Computed values

Calculations on Zn3AuIrRhZr3 in P-6, no. 174 with DFT-r2SCAN yield an imaginary part of the dielectric constant due to interband transitions at 0.5 eV of 116, an imaginary part of the dielectric constant due to interband transitions at 0.75 eV of 60, an imaginary part of the dielectric constant due to interband transitions at 1 eV of 33, an imaginary part of the dielectric constant due to interband transitions at 1.25 eV of 20, an imaginary part of the dielectric constant due to interband transitions at 1.5 eV of 17 and an imaginary part of the dielectric constant due to interband transitions at 2 eV of 25.